Simulation summary

hexagonal HfN (hafnium nitride) [P6₃/mmc, #194], under biaxial strain of -1.5% in the (0001) plane / GGA-PBEsol / lattice constant a 3.083 Å / lattice parameter c 5.444 Å / mass density 14.26 g/cc / mean nearest-neighbor separation 2.241 Å / minimum first-shell coordination distance d_min of Hf 2.241 Å / maximum first-shell Hf–neighbour separation r_max 2.241 Å [experiment: unstrained HfN (Fm-3m): density 14 g/cm³ (theoretical density)]
monoclinic VNb₂TaO₁₀ [Pm, #6], under uniaxial strain of +2% in the [010] direction / r2SCAN meta-GGA / lattice constant a 3.944 Å / unit-cell parameter b 3.846 Å / lattice parameter c 12.55 Å / mass density 5.041 g/cc / mean nearest-neighbor separation 1.831 Å / minimum first-shell coordination distance d_min of V 1.600 Å
rhombohedral NiAgAsBr [R3m, #160] / GGA-PBE / average volume per atom 20.3 A^3/atom
monoclinic Ni₂Pt [P2₁/m, #11], ferromagnetic order / GGA-PBE / total magnetic moment per atom 0.57 μB/atom
orthorhombic Sn₂SiGeO₈ [Immm, #71], under biaxial strain of +2% in the (001) plane / PBE0@PBE / calculated energy gap 3.04 eV
CuGaI4 [I-4], +2.25% biaxial strain in the (001) plane / GLLB-SC / electron band mass 0.84 mₑ
WMoSe4, sheet, +2% biaxial strain in its plane / GGA-PBE / E_strained − E_unstrained 10.04 meV atom⁻¹ / mean normal membrane stress (tension positive) 2.553 N/m
orthorhombic Cr₂Mo₅ [Fmmm, #69] / MACE-MPA-0 (machine-learned potential) (remark: without LO-TO splitting) / top zone-centre optical mode 266 cm^-1
SnGe [Imm2] / rSCAN / E_f 0.06 eV atom⁻¹
orthorhombic SnGe₂SiO₈ [Pmmm, #47], under uniaxial strain of +1% in the [010] direction / GGA-PBE / lattice constant a 2.932 Å / unit-cell parameter b 6.402 Å / lattice parameter c 6.466 Å / mass density 5.746 g/cc / mean nearest-neighbor separation 1.883 Å / minimum first-shell coordination distance d_min of Si 1.799 Å
CaNdFeO4 [Cmc21] / PBE+U / average volume per atom 13.1 A^3/atom
monoclinic SnSi₃CGe₃ [Cm, #8], under uniaxial strain of +2.4% in the [001] direction / PET-MAD-S 1.6 (machine-learned potential) / average volume per atom 19.9 A^3/atom
orthorhombic Mn₂SSe [C222, #21], shear strain of +2.25% between the [001] and [100] directions / GGA-PBE (remark: doubtful: differences from other cells or methods may come from unequal k-meshes, smearings or other settings) / largest atomic spin magnetic moment 3.895 μB
CuSnO2 [P4mm] / DFT-LDA (remark: doubtful: it relaxed to a cell whose proportions differ from the given one's by over 8%) / E_f -1.03 eV atom⁻¹
trigonal Ge₂As₂Te₅ [P3̄m1, #164], +2.4% (0001) biaxial strain, out-of-plane dimension fixed / rVV10 / wavenumber of the lowest-lying optical phonon at the Brillouin zone centre (negative if imaginary) -91.18 cm^-1
CaCuOTe [Pmmm] / GGA-PBEsol / mass density 4.632 g/cc / mean nearest-neighbor separation 2.354 Å / lattice constant a 3.898 Å / unit-cell parameter b 4.424 Å / lattice parameter c 5.139 Å / average distance from the Te site to its 2 nearest neighbors 2.570 Å
orthorhombic Ni₄ZrHfCo₄ [Cmmm, #65], lattice fixed to that of Co₄HfZrSi₄ / GGA-PBEsol / total magnetic moment per atom 0.65 μB/atom
orthorhombic ZnMg₂O₃ [Immm, #71], -2.4% (010) biaxial strain, out-of-plane dimension fixed / GGA-PBEsol / wavenumber of the lowest-lying optical phonon at the Brillouin zone centre (negative if imaginary) 184.8 cm^-1 / average electronic part of the relative permittivity 3.691
wurtzite cadmium sulfide [P6₃mc, #186] / HSE06 hybrid DFT / calculated min. direct gap 2.147 eV [experiment: band gap 2.4 eV (295 K)]
monoclinic FeBiZn₃O₆ [Cm, #8] / r2SCAN meta-GGA / largest atomic spin magnetic moment 4.000 μB
trigonal Ni₅Te₈ [P3̄m1, #164], under biaxial strain of +0.8% in the (112̄0) plane / GGA-PBE / density of states within about 0.4 eV of the Fermi energy 0.611 states/eV per atom / E_strained − E_unstrained 0.807 meV atom⁻¹ / half-trace of the in-plane stress tensor (compression negative) 0.775 GPa
monoclinic Ag₅In₃O₄ [C2/m, #12] / GGA-PBEsol / minimum first-shell coordination distance d_min of O 2.079 Å / maximum first-shell O–neighbour separation r_max 2.255 Å
Li3Ag [Fm-3m] / PBE+D3(BJ) / bulk elastic modulus 32 GPa
monoclinic Sn₂GeSi₃N₈ [Pm, #6], under biaxial strain of +1% in the (001) plane / GGA-PBEsol / maximum first-shell Si–neighbour separation r_max 1.807 Å
monoclinic Mo₄S₇Se [Pm, #6], under uniaxial strain of +1.5% in the [010] direction / GFN1-xTB (tight binding) (remark: doubtful: it relaxed to a cell whose proportions differ from the given one's by over 8%) / E_strained − E_unstrained 1.664 meV atom⁻¹ / uniaxial stress (tension positive) 1.906 GPa
cubic S (sulfur) [Pm3̄m, #221] / r2SCAN meta-GGA / mass density 3.138 g/cc / mean nearest-neighbor separation 2.569 Å / lattice constant a 2.569 Å / average distance from the S site to its 6 nearest neighbors 2.569 Å [experiment: S (Fddd): density 2.1 g/cm³ (293 K)]
trigonal LiNaS₂ [P3m1, #156], under biaxial strain of +1.5% in the (0001) plane / GW (G0W0 from PBE) / calculated min. direct gap 2.837 eV
tetragonal Nb₃Zr₃C₂N₄ [P4mm, #99], under biaxial strain of +1.5% in the (001) plane / GGA-PBE (remark: doubtful) / E_strained − E_unstrained 10.26 meV atom⁻¹
beta-gallium selenide, +2.4% (0001) biaxial strain, out-of-plane dimension fixed / PBE+D3(BJ) / wavenumber of the lowest-lying optical phonon at the Brillouin zone centre (negative if imaginary) 10.97 cm^-1
rhombohedral In₂PSb [R3̄m, #166], under biaxial strain of +3% in the (0001) plane / PET-OMat-S (machine-learned potential) / average volume per atom 25.5 A^3/atom
HfGe3Si2N8 [Pm] / PET-MAD-S 1.6 (machine-learned potential) (remark: without LO-TO splitting) / top zone-centre optical mode 1005 cm^-1
monoclinic MoW₃S₂Se₆ [Pm, #6], under uniaxial strain of +3% in the [010] direction / HSE06@PBE / calculated energy gap 1.26 eV